Simulation summary

Compound & Space group & Theory & Mean atomic volume [Å³ per atom] \\
\hline
ordered W$_{1.5}$Mo$_{0.5}$Ru & Cmmm, no. 65 & PET-OMAD-S (machine-learned potential) & 15.0 \\